DFT results

When hydrogen interstitial defect in a-In-W-O, In/W = 5/1 (17 electron-trapping sites sampled, Fermi level at the CBM) is calculated with HSE06 (relaxed in HSE06) (remark: a learned potential made the glass; not checked against measurements; single trapped electrons weren't searched, and may be lower in hybrids), the share of sites whose stable charge is +1 is 94 % and the share of sites whose stable charge is -1 is 6 %.
When a substitutional H on an O site in amorphous indium magnesium oxide (In/Mg = 5/1) (6 electron-trapping sites sampled, Fermi level at the CBM) is calculated with HSE06 (relaxed in HSE06) (remark: a learned potential made the glass; not checked against measurements), the share of sites whose stable charge is +1 is 100 %.
We ran HISS on a substitutional H on an O site in amorphous indium tin oxide (In/Sn = 1/1) (5 electron-trapping sites sampled, Fermi level at the CBM) (remark: a learned potential made the glass; not checked against measurements) and found that its share of sites whose stable charge is +1 is 100 %.
We ran HISS on H interstitial in 1:1:1 (In:Ga:Sn) amorphous In-Ga-Sn oxide (12 electron-trapping sites sampled, Fermi level at the CBM) (remark: a learned potential made the glass; not checked against measurements) and found that its share of sites whose stable charge is +1 is 92 % and its share of sites whose stable charge is -1 is 8 %.